DFT results

| compound | space group | system | method | result |
|---|---|---|---|---|
| BaYCuNiO5 | P4mm | neutral Y vacancy, 36-atom cell, from the pure elements | r²SCAN | E_f 11.15 eV |
| reidite (ZrSiO4) | I4_1/a, no. 88 | Ir_Si, dopant: Ir, 12.5% | TPSS | net μ_spin per cell 1 Bohr magnetons; maximum site-projected spin moment 0.610 Bohr magnetons |